Computed values

SnZnYb, (11-20) slab, ca. 9 Å thick, outermost tin exchanged for lead | HSE | density of electronic states g(E) within roughly 0.2 eV on either side of the Fermi level: 0.238 states/eV per atom